formula	case	functional	remark	⁶⁷Zn quadrupolar coupling constant C_Q [MHz]	quadrupolar asymmetry
amorphous-phase InGaZnO$_{4}$	Zn atom (bonded to 4 O; 2.10 Å from the defect) at interstitial H (charge -1; as a hydroxyl; nearest metals Zn at 2.1 Å, Ga at 2.4 Å, In at 2.5 Å, Zn at 2.6 Å and Zn at 2.7 Å)	r2SCAN meta-GGA	such values missed their lab check; a learned potential made the glass; metals trap two of the electrons, and in HSE06 such forms are almost never as stable as charge +1; includes a lasting rearrangement of the glass	20.9	0.45